DFT results

* K3NpCl6 (R-3): r2SCAN+rVV10 electron density of states mass 21 m_e, effective density of conduction states at 300 K 2.5e+21 per cm³, distance to the next conduction band of its spin 0.12 eV, distance to the conduction bottom of the other spin 0.77 eV, hole density of states mass 11 m_e, effective density of valence states at 300 K 8.9e+20 per cm³
* ScPuO4 (R-3m): DFT-r2SCAN electron density of states mass 5.5 m_e, effective density of conduction states at 300 K 3.3e+20 per cm³, distance to the next conduction band of its spin 0.08 eV, distance to the conduction bottom of the other spin 0.88 eV, hole mass 2.3 m_e, hole density of states mass 2.5 m_e
* C8H8CuN10O4 (P21/c): r2SCAN+rVV10 electron density of states mass 20 m_e, effective density of conduction states at 300 K 2.2e+21 per cm³, distance to the next conduction band of its spin 0.00 eV, distance to the conduction bottom of the other spin 1.13 eV, hole mass 15 m_e, hole density of states mass 16 m_e
* LiAmTi2O6 (Pmc21): DFT-r2SCAN electron density of states mass 9.5 m_e, effective density of conduction states at 300 K 7.3e+20 per cm³, distance to the next conduction band of its spin 0.72 eV, hole mass 31 m_e, hole density of states mass 23 m_e, effective density of valence states at 300 K 2.7e+21 per cm³